Q: What does r2SCAN on r2SCAN+rVV10 geometries give for a surface Si atom (bonded to 2 Si and Ge, and to Cl of the adsorbate; 0.7 Å below the adsorbate-free surface's top heavy atom) beside reacted AlMe2Cl (split into CH3AlCl (on Ge and Si) and CH3 (on Si)) on clean, dimerized Si₀.₅Ge₀.₅(100) with p(2x2) dimer buckling (adsorbed at an areal density of 0.82/nm²) (remark: one random arrangement of the alloy; other products may be lower)?
A: The ground-state QTAIM charge of Si is 0.14 e and the final-state Bader charge of Si, including the core-hole charge is -0.65 e.